DFT results

formula & space group & method & solar absorptance at zero transmittance [%] & luminous transmittance T_lum for a 10 nm thin film [%] & spectral extent of optical hyperbolicity [eV] & average interband contribution to Im(ε) in the 800–2500 nm range \\
\hline
telluronevskite (Bi3TeSe2) & P-3m1, #164 & r2SCAN+rVV10 & 47 & 11 & 0.00 & 12 \\
WFeP8 & P-31c, #163 & DFT-r2SCAN & 53 & 24 & 0.00 & 13 \\
CsInH & R-3m, #166 & r2SCAN+rVV10 & 65 & 45 & 0.00 & 9.2 \\
In3BiTe & P21/m, #11 & r2SCAN+rVV10 & 41 & 15 & 0.00 & 30 \\